| formula | system | theory | remark | areal density of N-N bonds [per nm²] | shortest length of N-N bonds [Å] | mean length of N-N bonds [Å] |
|---|---|---|---|---|---|---|
| Pt(111)/Pca2_1-Hf₀.₅Zr₀.₅O₂(111)/Pt(111) junction in short circuit | 6 cation planes thick, ordered alloy, fcc Pt strained to fit the film, abrupt single-domain model, polarization counted from cubic fluorite, with 1/2 N added for each outermost cation at its top interface, polarized toward the top interface, at the interface that the polarization points toward | r2SCAN+rVV10 | not checked against measurements; an electrode reconstructed | 2.2 | 1.21 | 1.21 |